Compound  Case  Theory  Remark  Result
dissociation of adsorbed CpH into adsorbed Cp and H on Mo(111)  -  harmonic transition-state theory on optB88-vdW//rev-vdW-DF2  the same calculation in rev-vdW-DF2 missed its lab check on barriers  log10 of the rate constant of the forward reaction in s⁻¹ at 200 °C 9.1; log10 of the rate constant of the forward reaction in s⁻¹ at 300 °C 9.9; log10 of the rate constant of the forward reaction in s⁻¹ at 400 °C 10.4; log10 of the reverse reaction rate per site in s⁻¹ at unit coverages and 300 °C 2.4; log10 of the reaction probability per incident gas molecule at 300 °C 0.0
reaction cyclo[C(CH2CH3)CH2CH2CHCH]* → EtCpH* + H* on Ru(0001)  EtCpH: 1-ethylcyclopentadiene  harmonic transition-state theory on r2SCAN+rVV10//rev-vdW-DF2  the same calculation in rev-vdW-DF2 missed its lab check on barriers  log10 of the rate constant of the forward reaction in s⁻¹ at 200 °C 9.7; log10 of the rate constant of the forward reaction in s⁻¹ at 300 °C 10.4; log10 of the rate constant of the forward reaction in s⁻¹ at 400 °C 10.9; log10 of the reverse reaction rate per site in s⁻¹ at unit coverages and 300 °C 5.4